First-principles data

formula	symmetry	theory	result
C₁₆H₂₂N₂	P1̄	r2SCAN+rVV10	bulk elastic modulus 13 GPa
Sr₂AgNaCl₆	R3	r2SCAN+SOC	VB spin splitting 13 meV; spin splitting Δ_CB 0.00 meV
ordered V₃Ga₀.₅Al₀.₅	Amm2	DFT (r2SCAN)	density of states at the Fermi level 0.48 per eV per atom
PaTl₃Ge₂Te₆	C2/m	r2SCAN+rVV10	per-atom electron population of the occupied Ge(4s) states 1.9; centroid of the occupied Ge 4s PDOS (E_VBM = 0) -6.96 eV; per-atom electron population of the occupied Ge(4p) states 2.0; per-atom electron population of the occupied Te(5s) states 1.7; centroid of the occupied Te 5s PDOS (E_VBM = 0) -10.80 eV; per-atom electron population of the occupied Te(5p) states 4.2